DFT results

formula & symmetry & functional & result \\
\hline
Fe$_3$Rh$_{12}$Al & P4/mmm, tetragonal & DFT-r2SCAN & mean Bader basin volume (Fe) 9.9 Å³; mean Bader basin volume (Rh) 15.1 Å³; mean Bader basin volume (Al) 5.3 Å³ \\
Ho$_3$Mn$_3$Ga$_2$Si & P-62m, hexagonal & DFT-r2SCAN & mean Bader basin volume (Ho) 17.1 Å³; mean Bader basin volume (Mn) 17.1 Å³; mean Bader basin volume (Ga) 25.4 Å³; mean Bader basin volume (Si) 23.4 Å³ \\
FeNbO4 & I-4m2 & r2SCAN+U & mean Bader basin volume (Fe) 7.9 Å³; mean Bader basin volume (Nb) 9.0 Å³; mean Bader basin volume (O) 14.3 Å³ \\
Ca2Pt2AsP & Pmc21 & DFT-r2SCAN & mean Bader basin volume (Ca) 13.5 Å³; mean Bader basin volume (Pt) 25.7 Å³; mean Bader basin volume (As) 24.4 Å³; mean Bader basin volume (P) 20.6 Å³ \\